DFT results

* bare Rh(111), ordered monolayer of the carboxylic acid C3H6O2 (R-COOH → RCOO* + ½ H2, R = ethyl): r2SCAN+rVV10 on rev-vdW-DF2 geometries (remark: not checked against measurements; a small difference, which magnifies errors) differential reaction energy per molecule from 4.02 to 4.60 molecules/nm² (negative = favorable) -1.4 eV, differential reaction energy per molecule from 4.60 to 5.36 molecules/nm² (negative = favorable) -1.2 eV
* bare tetragonal SrTiO3(001), SrO-ended, ordered monolayer of the carboxylic acid C9H18O2 (R-COOH → RCOO* + H*, R = octyl, H* on a surface anion): r2SCAN+rVV10 on rev-vdW-DF2 geometries (remark: not checked against measurements; a small difference, which magnifies errors) differential reaction energy per molecule from 3.30 to 4.95 molecules/nm² (negative = favorable) -2.2 eV
* pristine (100) face of TiN, ordered monolayer of the phosphonic acid C11H26NO3P (R-PO(OH)2 → RPO3H* + ½ H2, R = 11-aminoundecyl): BEEF-vdW on rev-vdW-DF2 geometries (remark: not checked against measurements; a small difference, which magnifies errors) differential reaction energy per molecule from 3.20 to 3.74 molecules/nm² (negative = favorable) -3.5 eV, differential reaction energy per molecule from 3.74 to 4.48 molecules/nm² (negative = favorable) -3.6 eV
* bare Cu(110), ordered monolayer of the phosphonic acid C8H19O3P (R-PO(OH)2 → RPO3H* + ½ H2, R = octyl): rev-vdW-DF2 (remark: not checked against measurements; a thicker slab binds a little more weakly; a small difference, which magnifies errors) differential reaction energy per molecule from 3.19 to 3.72 molecules/nm² (negative = favorable) -3.6 eV, differential reaction energy per molecule from 3.72 to 4.46 molecules/nm² (negative = favorable) -2.8 eV
* pristine (110) face of NiAl, ordered monolayer of the amine C6H7N (R-NH2 → RNH2*, R = phenyl): rev-vdW-DF2 (remark: not checked against measurements; a small difference, which magnifies errors) differential reaction energy per molecule from 3.46 to 4.33 molecules/nm² (negative = favorable) -0.6 eV
* bare Au(111) substrate, ordered monolayer of the amine C10H6F17N (R-NH2 → RNH2*, R = 1H,1H,2H,2H-perfluorodecyl): BEEF-vdW on rev-vdW-DF2 geometries (remark: not checked against measurements; without the herringbone reconstruction; a small difference, which magnifies errors) differential reaction energy per molecule from 2.29 to 2.75 molecules/nm² (negative = favorable) -0.7 eV, differential reaction energy per molecule from 2.75 to 3.43 molecules/nm² (negative = favorable) -1.1 eV
* bare Ta(110) substrate, ordered monolayer of the carboxylic acid C5H10O2 (R-COOH → RCOO* + ½ H2, R = butyl): optB88-vdW on rev-vdW-DF2 geometries (remark: not checked against measurements; a small difference, which magnifies errors; at one density or more, a carboxylate has bent over, and binds through its carbon too) differential reaction energy per molecule from 3.72 to 4.35 molecules/nm² (negative = favorable) -2.8 eV, differential reaction energy per molecule from 4.35 to 5.21 molecules/nm² (negative = favorable) -3.0 eV
* bare Ag(111) substrate, ordered monolayer of the alcohol C8H18O (R-OH → RO* + ½ H2, R = octyl): BEEF-vdW on rev-vdW-DF2 geometries (remark: not checked against measurements; a small difference, which magnifies errors) differential reaction energy per molecule from 3.97 to 4.63 molecules/nm² (negative = favorable) -0.2 eV, differential reaction energy per molecule from 4.63 to 5.56 molecules/nm² (negative = favorable) 1.4 eV